Q: What does r²SCAN on r²SCAN+rVV10 geometries give for an N atom (bonded to H, C and N; donating an H bond to O) of intact adsorbed 1,2,4-triazole on Mo(110)-(2×1)-O (θ = 1/2, 3-fold hollow sites) (surface coverage 0.89 nm⁻²)?
A: The Bader charge of N (ground state) is -0.93 e, the Bader charge of N (with the core hole, counting its charge) is -0.99 e and the adsorbate's gain of Bader electrons with the core hole (which overstates the charge transfer) is 0.66.

Task: estimate the r²SCAN on r²SCAN+rVV10 geometries result for a surface N atom (bonded to 2 H and Si, and to Hf of the adsorbate; donating an H bond to N; level with the adsorbate-free surface's top heavy atom) beside the adsorbed product of the step N-H* + Hf(NMe2)4 → N-Hf(NMe2)3* + HNMe2 on β-Si3N4(10-10) slab terminated by 4.5 NH2 and 4.5 NH per square nanometer of surface (surface coverage 0.76 nm⁻²) (remark: the product may have lower forms).
Answer: Bader charge of N (ground state) -1.69 e and Bader charge of N (with the core hole, counting its charge) -1.48 e

Q: What does r²SCAN on r²SCAN+rVV10 geometries give for an N atom (in AlClH2N; bonded to 2 H and Al; accepting an H bond from O) of the adsorbed product of the step O-AlCl2* + NH3 → O-AlCl(NH2)* + HCl (earlier: AlCl3 monomer binds at O-H and loses Cl as HCl) on α-cristobalite SiO2(101) surface with 4.9 single silanol groups per nm² (surface coverage 0.61 nm⁻²) (remark: the product may have lower forms)?
A: The Bader charge of N (ground state) is -1.57 e, the Bader charge of N (with the core hole, counting its charge) is -1.34 e and the adsorbate's gain of Bader electrons with the core hole (which overstates the charge transfer) is 0.14.

Q: What does r²SCAN on r²SCAN+rVV10 geometries give for a surface N atom (bonded to H and Al, and to Al of the adsorbate; accepting an H bond from N; 0.2 Å below the adsorbate-free surface's top heavy atom) beside the adsorbed product of the step N-H* + N-AlEt2* → (N)2AlEt* + C2H6 (earlier: AlEt3 monomer binds at N-H and loses Et as C2H6) on AlN(10-10), with one NH2 on each top Al and one H on each top N (coverage 1.08 per nm²) (remark: the product may have lower forms)?
A: The Bader charge of N (ground state) is -1.92 e and the Bader charge of N (with the core hole, counting its charge) is -1.51 e.